First-principles data

## gas-phase reaction InMe2(NEt2) → InHMe2 + EtN=CHMe
transition-state theory on CCSD(T)//PBE0-D3(BJ) results
remark: not checked against measurements
log10 of the high-pressure rate constant in s⁻¹ (200 °C): -1.2
log10 of the high-pressure rate constant in s⁻¹ (300 °C): 1.3
log10 of the high-pressure rate constant in s⁻¹ (400 °C): 3.2

## the gas-phase reaction AlH3(NMe3) → AlH(NMe3) + H2
transition-state theory on PBE0-D3(BJ) results
remark: not checked against measurements
log10 of the high-pressure rate constant in s⁻¹ (200 °C): -14.4
log10 of the high-pressure rate constant in s⁻¹ (300 °C): -9.5
log10 of the high-pressure rate constant in s⁻¹ (400 °C): -6.0

## gas-phase reaction Ga(OEt) → GaH + MeCHO
transition-state theory on CCSD(T)//PBE0-D3(BJ) results
remark: not checked against measurements; the saddle lies below the separated products
log10 of the high-pressure rate constant in s⁻¹ (200 °C): -4.6
log10 of the high-pressure rate constant in s⁻¹ (300 °C): -1.3
log10 of the high-pressure rate constant in s⁻¹ (400 °C): 1.1

## gas-phase reaction AlH2(OMe) → AlH3 + HCHO
transition-state theory on r²SCAN-D4//PBE0-D3(BJ) results
remark: not checked against measurements; the saddle lies below the separated products
log10 of the high-pressure rate constant in s⁻¹ (200 °C): -8.7
log10 of the high-pressure rate constant in s⁻¹ (300 °C): -4.3
log10 of the high-pressure rate constant in s⁻¹ (400 °C): -1.2

## gas-phase reaction SnMe3(NHiPr) → SnMe3(NH2) + propene
transition-state theory on PBE0-D3(BJ) results
remark: not checked against measurements
log10 of the high-pressure rate constant in s⁻¹ (200 °C): -15.2
log10 of the high-pressure rate constant in s⁻¹ (300 °C): -10.2
log10 of the high-pressure rate constant in s⁻¹ (400 °C): -6.7

## the gas-phase reaction Ag(NEt2) → Ag(NHEt) + C2H4
transition-state theory on ωB97M(2)//PBE0-D3(BJ) results
remark: not checked against measurements; the program warned about an electronic state
log10 of the high-pressure rate constant in s⁻¹ (200 °C): -11.2
log10 of the high-pressure rate constant in s⁻¹ (300 °C): -6.8
log10 of the high-pressure rate constant in s⁻¹ (400 °C): -3.8

## gas-phase reaction TeH(NHMe) → Te + MeNH2
transition-state theory on r²SCAN-D4//PBE0-D3(BJ) results
remark: not checked against measurements; the products need a change of spin
log10 of the high-pressure rate constant in s⁻¹ (200 °C): -2.0
log10 of the high-pressure rate constant in s⁻¹ (300 °C): 0.7
log10 of the high-pressure rate constant in s⁻¹ (400 °C): 2.5

## gas-phase reaction AlCl2(NHtBu) → AlCl2(NH2) + Me2C=CH2
transition-state theory on ωB97M(2)//PBE0-D3(BJ) results
remark: not checked against measurements
log10 of the high-pressure rate constant in s⁻¹ (200 °C): -19.9
log10 of the high-pressure rate constant in s⁻¹ (300 °C): -13.9
log10 of the high-pressure rate constant in s⁻¹ (400 °C): -9.7

## gas-phase reaction W(NEt2)6 → W(NHEt)(NEt2)5 + C2H4
transition-state theory on r²SCAN-D4//PBE0-D3(BJ) results
remark: not checked against measurements
log10 of the high-pressure rate constant in s⁻¹ (200 °C): -15.7
log10 of the high-pressure rate constant in s⁻¹ (300 °C): -10.5
log10 of the high-pressure rate constant in s⁻¹ (400 °C): -6.8

## gas-phase reaction SbH2(OMe) → SbH + MeOH
transition-state theory on r²SCAN-D4//PBE0-D3(BJ) results
remark: not checked against measurements; the products need a change of spin
log10 of the high-pressure rate constant in s⁻¹ (200 °C): -6.9
log10 of the high-pressure rate constant in s⁻¹ (300 °C): -3.4
log10 of the high-pressure rate constant in s⁻¹ (400 °C): -0.8

## gas-phase reaction SnH3(SH) → SnH2 + H2S
transition-state theory on ωB97M-V//PBE0-D3(BJ) results
remark: not checked against measurements
log10 of the high-pressure rate constant in s⁻¹ (200 °C): -8.2
log10 of the high-pressure rate constant in s⁻¹ (300 °C): -4.4
log10 of the high-pressure rate constant in s⁻¹ (400 °C): -1.7

## gas-phase reaction VO(OiPr)3 → V(O)H(OiPr)2 + Me2CO
transition-state theory on PBE0-D3(BJ) results
remark: not checked against measurements
log10 of the high-pressure rate constant in s⁻¹ (200 °C): -8.5
log10 of the high-pressure rate constant in s⁻¹ (300 °C): -4.5
log10 of the high-pressure rate constant in s⁻¹ (400 °C): -1.6